Co2P in Fm-3m was studied in HSE06 hybrid DFT, where its transverse acoustic velocity v_T in polycrystalline form equals 4.175 km/s and its θ_D from elastic constants equals 625.6 K.
InB6As7 in R3 was studied in SOGGA, where its transverse acoustic velocity v_T in polycrystalline form equals 4.156 km/s and its θ_D from elastic constants equals 552.5 K.
MnCo5Ga4 in P4/mmm was studied in r2SCAN meta-GGA (remark: doubtful: the cell isn't fully relaxed), where its transverse acoustic velocity v_T in polycrystalline form equals 3.192 km/s and its θ_D from elastic constants equals 467.2 K.
Fe3RhTa4 in P4/mmm was studied in DFT (PBEsol), where its transverse acoustic velocity v_T in polycrystalline form equals 1.978 km/s and its θ_D from elastic constants equals 273.6 K.
Within r2SCAN meta-GGA, AlCr2ZrC2 in P63/mmc is found to have a transverse acoustic velocity v_T in polycrystalline form of 4.336 km/s and a θ_D from elastic constants of 615.5 K.
Within r2SCAN meta-GGA, CoFe7 in I4/mmm is found to have a transverse acoustic velocity v_T in polycrystalline form of 3.040 km/s and a θ_D from elastic constants of 447.9 K.
InGa3SbAs3 in P1 was studied in r2SCAN meta-GGA, where its transverse acoustic velocity v_T in polycrystalline form equals 2.641 km/s and its θ_D from elastic constants equals 296.0 K.
Within BEEF-vdW, AuAg in I41/amd (started as Fddd) is found to have a transverse acoustic velocity v_T in polycrystalline form of 1.344 km/s and a θ_D from elastic constants of 170.6 K.